Task: estimate the MN15-L result for Nb<sub>3</sub>Ta<sub>4</sub>ZrN<sub>8</sub> (space group P3m1) (remark: doubtful).
Answer: DOS within ~0.4 eV of E<sub>F</sub> 0.224 states/eV per atom

Q: What does rev-vdW-DF2 give for Mg2HgO3 (space group C2/m)?
A: The heat of formation is -1.93 eV per atom.

Task: estimate the HSE06 result for the (100) surface of Ga4NPAs2 (space group I-42m) (13.3 Å film).
Answer: calculated band gap 0.56 eV

Q: What does HSE06 give for a chlorine atom occupying an oxygen lattice site in a sheet of ZnSr<sub>2</sub>O<sub>2</sub>I<sub>2</sub> (1 in every 8 substituted) (remark: doubtful: the k-mesh, or the interpolation on it, may be too coarse)?
A: The electron work function is 2.65 eV.

Q: What does r2SCAN give for the (001) surface of Lu2Te3 (space group Fddd) (12.6 Å film)?
A: The calculated band gap is 1.47 eV.

Task: estimate the SevenNet-0 (machine-learned potential) result for PtTaSi (space group Pnma).
Answer: cell volume per atom 15.4 Å^3/atom

Task: estimate the mTASK result for ordered NaSe<sub>0.25</sub>S<sub>0.75</sub> (space group P3m1).
Answer: CBM effective mass 0.72 m_e

Task: estimate the PBEsol result for Zr<sub>2</sub>Mn<sub>2</sub>CGe<sub>2</sub>(100) surface (space group I4/mmm) (3.8 Å thick film).
Answer: DOS within ~0.2 eV of E<sub>F</sub> 1.020 states/eV per atom, spin polarization near the Fermi level -41.48 % and maximum local spin moment 2.404 Bohr magnetons

Q: What does MVS give for Na<sub>2</sub>BeSiSe<sub>4</sub> (space group I-4)?
A: The CBM effective mass is 2.82 m_e.

Q: What does HSE06 give for Ga substituting for Zn (next to 8 Zn) in YScZn6 (space group P4/mmm) (1 in 24)?
A: The substitution energy is 0.11 eV.

Task: estimate the r2SCAN result for LiRhSe2 (space group P-3m1).
Answer: calculated minimum direct energy gap 0.938 eV

Q: What does HSE06 give for Pd<sub>7</sub>Nb(100) surface (space group I4/mmm) (9.8 Å thick film) (remark: doubtful: it includes the strain energy of another functional's geometry)?
A: The surface energy σ is 1.80 J/m^2.

Q: What does PBEsol give for a 2D sheet of ordered MoSe<sub>1.6</sub>Te<sub>0.4</sub>?
A: The electron affinity χ is 3.73 eV.

Task: estimate the rev-vdW-DF2 result for a 2D sheet of ordered Zr<sub>0.5</sub>Ti<sub>0.5</sub>S<sub>2</sub> (space group P2/m) (number of layers: 1).
Answer: CBM effective mass 0.45 m_e

Task: estimate the PBEsol result for MoTi<sub>3</sub>Hf<sub>2</sub>Si<sub>4</sub> (space group Pm).
Answer: cell volume per atom 15.6 Å^3/atom

Task: estimate the r2SCAN result for CuNi<sub>2</sub>Mo (space group P4/mmm).
Answer: cell volume per atom 11.9 Å^3/atom